Simulation summary

Within SOGGA11-X, CdMg2Se2Te (space group Cmc2_1, no. 36) is found to have a calculated smallest valence-to-conduction band gap at the same k-point of 4.538 eV.
HfZr3Pt2 (space group P4mm) was studied in r²SCAN, where its lowest Γ-point phonon frequency excluding acoustic modes (imaginary reported as negative) equals 69.11 cm⁻¹.
AuSnBi (space group F-43m, no. 216) was studied in DFT-LDA (remark: without LO-TO splitting), where its top zone-centre optical mode equals 98 cm⁻¹.
Li3CuCl4 (space group R3m, no. 160) was studied in DFT-LDA, where its electron effective mass m* equals 0.42 m0.
Mg2GaBiO6 (space group R3) (-3% biaxial strain in the (10-10) plane) was studied in r²SCAN (remark: without LO-TO splitting), where its top zone-centre optical mode equals 678 cm⁻¹.
RbCsAu4P2 (space group I-4m2, no. 119) was studied in ωB97X, where its calculated band gap E_g equals 5.19 eV.
Within GW (G₀W₀@r2SCAN), ScAl5N6 (space group P-4m2) (+1.6% biaxial strain in the (110) plane, other dimensions held) is found to have a calculated smallest valence-to-conduction band gap at the same k-point of 4.204 eV.
Within PET-OMAD-S (machine-learned potential), CuMg2AlS4 (space group I-4) is found to have an elastic stiffness constant C44 of 34.61 GPa, a Poisson's ratio (Voigt–Reuss–Hill average) of 0.346, a v_L (polycrystal) of 6.066 km s⁻¹, a transverse sound velocity v_t of the polycrystalline aggregate of 2.945 km s⁻¹ and a Debye temperature (elastic) of 361.9 K.